BeHgSn₂As₄ [I4̄2m, No. 121] / r2SCAN / average volume per atom: 25.0 Å^3/atom
CaRuO₄F [C2/m, No. 12] / LDA / average volume per atom: 15.8 Å^3/atom